Task: estimate the DFT-r2SCAN result for a (100)-oriented surface of RuIr2Co in I4/mmm (7.5 Å film) (remark: doubtful: it includes the strain energy of another functional's geometry).
Answer: E_surf 2.98 J/m2

When undoped GeBi4Te7 (P-3m1) is measured, the band gap is 0.21 eV (electrical resistivity).
Q: What does r²SCAN+rVV10 give for Ni substituting for Bi (site 2 of 2) in GeBi4Te7 in P-3m1 (1 in 12) (remark: doubtful: the moment doesn't fit the electron count, so bands are partly filled on this k-mesh)?
A: The computed maximum gap around the Fermi energy is 0.568 eV and the computed occupied-unoccupied gap is 0.000 eV.